crystal & system & functional & remark & gas-phase electronic part of the Gibbs energy barrier at 25 °C [kJ/mol] & continuum solvation part of the Gibbs energy barrier at 25 °C [kJ/mol] & zero-point part of the Gibbs energy barrier at 25 °C [kJ/mol] & thermal enthalpy part of the Gibbs energy barrier at 25 °C [kJ/mol] & entropic (-TΔS) part of the Gibbs energy barrier at 25 °C [kJ/mol] \\
\hline
H$_2$F$_3$⁻-induced splitting of the Si–N bond of the water-solvated silicon nitride cluster Si(NHSiH$_3$)(OH)$_2$-NHSiH$_3$ & 3 additional explicit water molecules, 1 M etchant, associative mechanism & ωB97M-V/SMD//B3LYP-D4 & this method missed its lab check; ωB97M-V's Si-N barriers are far below those from measured etch rates & -10.2 & -15.8 & 16.8 & -3.4 & 63.1 \\
cleavage of the Si–O bond by aqueous F⁻ in the SiF$_3$-OSiH$_3$ cluster model of SiO$_2$ & 2 additional explicit water molecules, 1 M etchant, associative mechanism & ωB97M-V/SMD//B3LYP-D4 & this method missed its lab check & 112.9 & -70.8 & -5.8 & -8.4 & 20.9 \\
F⁻-induced Si–Si bond scission in the silicon model cluster Si(SiH$_3$)F$_2$–SiH$_3$ in water & 1 explicit waters beyond the reactants, c(etchant) = 1 mol/L, associative & ωB97M-V/SMD//B3LYP-D4 & this method missed its lab check; rough, as its top isn't a saddle; with so few waters the barrier may be far off & 73.1 & -4.5 & -5.9 & -1.0 & 1.1 \\
aqueous cleavage of the Ga-O bond of Ga(OH)2(H2O)-OZn(OH)(H2O)2 (a cluster model of an oxide of In, Ga, Zn or Sn, such as IGZO or ITO) by water & microsolvated by 3 additional waters, hydrolysis in pure water & ωB97M-V/SMD//B3LYP-D4 & this method missed its lab check; the metal has fewer neighbors than in many solids, so may react far more easily than its film; the metal may hold too few waters; ωB97M-V's barriers on metals are below measured ones; forms with a further bridge, which can be much lower, were left out & 152.8 & -103.8 & -12.8 & 6.0 & -12.8 \\
Ge–O bond cleavage in GeH(SiH$_3$)$_2$-OH (a cluster model of SiGe) by HCl in aqueous solution & 3 additional explicit water molecules, 1 M preassociated etchant, associative pathway & ωB97M-V/SMD//B3LYP-D4 & this method missed its lab check & -46.1 & 11.9 & -0.5 & 1.4 & 49.1 \\
reaction of Si(CH$_3$)$_2$(NH$_2$)–NHSiH$_3$ (model compound for SiCN) with H$_3$PO$_4$ and the H$_3$O⁺ ion that cleaves the Si–N linkage in water & 3 additional explicit water molecules, 1 M preassociated etchant, associative pathway & ωB97M-V/SMD//B3LYP-D4 & this method missed its lab check; the vibrations don't confirm a saddle; ωB97M-V's Si-N barriers are far below those from measured etch rates & 115.1 & -94.7 & -0.9 & -0.5 & 2.0 \\
the aqueous cleavage of the Si-O bond of SiF3-OB(OH)2 (a cluster model of borosilicate glass) by acid hydrolysis with H3O⁺ & 3 further explicit waters, etchant at 1 mol/L, associative path & ωB97M-V/SMD//B3LYP-D4 & this method missed its lab check; probably too high, as the hydronium must stay beside the bond & 47.7 & -63.7 & 9.7 & -9.1 & 73.5 \\
BF$_2$-OSi(OH)$_3$ + H$_3$PO$_4$ reaction in water (B–O cleavage, borosilicate glass cluster model) & 3 additional explicit water molecules, 1 M etchant, associative mechanism & ωB97M-V/SMD//B3LYP-D4 & this method missed its lab check; rough, as its top isn't a saddle & 24.3 & 61.4 & -3.7 & 1.0 & -5.3 \\
F⁻-mediated aqueous cleavage, with NH$_4$⁺, of the Si-Si bond of SiH(OH)-Si on a cage edge, in a ten-atom silicon cluster model capped with H mimicking a (100) face & 3 additional explicit water molecules, 1 M preassociated etchant, associative pathway & ωB97M-V/SMD//B3LYP-D4 & this method missed its lab check; B3LYP-D4 and ωB97M-V disagree, so the saddle may be misplaced & -50.2 & 26.3 & 8.4 & -0.4 & 57.7 \\
the aqueous cleavage of the Al-O bond of AlF2(H2O)-OAl(OH)2(H2O) (a cluster model of Al2O3) by H2O2 (keeping its O-O bond) & 3 further explicit waters, etchant at 1 mol/L, a path on which the metal first binds the new group & ωB97M-V/SMD//B3LYP-D4 & this method missed its lab check; the metal has fewer neighbors than in many solids, so may react far more easily than its film; the metal may hold too few waters; ωB97M-V's barriers on metals are below measured ones; forms with a further bridge, which can be much lower, were left out & 20.6 & 29.7 & 2.3 & -5.4 & 12.0 \\
attack by two HF(aq) on the SiN_x model cluster Si(NH$_2$)$_2$(OH)-NH$_2$ with rupture of the Si–N bond & 3 additional explicit water molecules, 1 M preassociated etchant, associative pathway & ωB97M-V/SMD//B3LYP-D4 & this method missed its lab check; ωB97M-V's Si-N barriers are far below those from measured etch rates & 35.8 & 23.2 & -12.6 & 0.1 & 1.1 \\
the aqueous cleavage of the Si-N bond of Si(NH2)3-NH2 (a cluster model of silicon nitride) by H3PO4 & 2 further explicit waters, etchant at 1 mol/L, associative path & ωB97M-V/SMD//B3LYP-D4 & this method missed its lab check; ωB97M-V's Si-N barriers are far below those from measured etch rates & 18.6 & 45.7 & -14.2 & 4.2 & -9.7 \\
breaking of the Si–O bond by aqueous H$_3$PO$_4$ in a Si(OH)$_3$-OSi(NH$_2$)$_3$ cluster representing silicon oxynitride & 3 additional explicit water molecules, 1 M etchant, associative mechanism & ωB97M-V/SMD//B3LYP-D4 & this method missed its lab check & 96.1 & -30.3 & -5.1 & -4.3 & 9.7 \\
the aqueous cleavage of the Si-Cl bond of Si(SiH3)3-Cl (a cluster model of silicon after a halogen's etch) by H3PO4 & 3 further explicit waters, etchant at 1 mol/L, associative path & ωB97M-V/SMD//B3LYP-D4 & this method missed its lab check; rough, as its top isn't a saddle & -89.0 & 69.6 & 8.9 & -4.5 & 67.3 \\
the aqueous cleavage of the Si-Si bond of SiH2(SiH3)-SiH3 (a cluster model of silicon) by OH⁻ & 1 further explicit water, etchant at 1 mol/L, associative path & ωB97M-V/SMD//B3LYP-D4 & this method missed its lab check; the vibrations don't confirm a saddle; with so few waters the barrier may be far off & -121.9 & 104.7 & 8.1 & -0.6 & 42.3 \\
NH$_3$-mediated hydrolytic cleavage of the Si–Si bond of the silicon model cluster SiH$_2$F-SiH$_3$ in water & 3 additional explicit water molecules, 1 M etchant, associative mechanism & ωB97M-V/SMD//B3LYP-D4 & this method missed its lab check & -13.1 & -0.5 & 0.8 & -3.0 & 56.4 \\